Calculations on the (010) surface of Au2S3 in Fdd2 (10.6 Å film) with PBEsol yield an ionization energy of 5.2 eV.
Calculations on the neutral Znᵢ defect in Zn₂SiO₄-II (28-atom supercell) with PBE yield a maximum displacement of a host atom from its unrelaxed position of 1.642 Å.